{"compound": "a-Ta0.6Al0.4O2.1 on 4H-SiC", "method": "dielectric-dependent PBE0", "remark": "a learned potential made the glass", "computed Eg of the dielectric [eV]": 6.37}
{"compound": "R-3c LaAlO3(01-12) deposited on Fm-3m SrO(100)", "method": "r2SCAN+rVV10", "minimum atom–atom distance between film and substrate [Å]": 2.37}
{"compound": "Pn-3m Ag2O(110)/F-43m GaAs(110) heterojunction", "method": "r2SCAN+rVV10 with HSE06 band edges", "barrier height for holes going from Ag2O to GaAs [eV]": -0.797, "barrier height for electrons going from GaAs to Ag2O [eV]": -1.07}
{"compound": "Pnma SrZnO2(001) on P63/mmc BN(0001)", "method": "r2SCAN+rVV10", "work of separation W_sep [J/m^2]": 0.607, "minimum atom–atom distance between film and substrate [Å]": 1.56, "interface dipole potential [eV]": -0.495}
{"compound": "Pnma YAlO3(001)/F-43m ZnS(110) heterojunction", "method": "r2SCAN+rVV10 with HSE06 band edges", "barrier height for holes going from YAlO3 to ZnS [eV]": -1.98, "barrier height for electrons going from ZnS to YAlO3 [eV]": 1.97}
{"compound": "Fm-3m Al(111) deposited on Fm-3m ZrO2(111)", "method": "r2SCAN+rVV10", "remark": "this method failed a lab check: work of separation", "work of separation W_sep [J/m^2]": 1.00}
{"compound": "P63/mmc Mg(10-10) deposited on Immm Ti3B4(001)", "method": "r2SCAN+rVV10", "work of separation W_sep [J/m^2]": 1.81, "minimum atom–atom distance between film and substrate [Å]": 2.70, "contact potential difference Φ(Mg) − Φ(Ti3B4) [eV]": -0.188}
{"compound": "R-3c Ga2O3(0001)/P-3m1 HfSe2(0001) heterojunction", "method": "r2SCAN+rVV10 with HSE06 band edges", "barrier height for holes going from Ga2O3 to HfSe2 [eV]": -1.38, "barrier height for electrons going from HfSe2 to Ga2O3 [eV]": 2.26}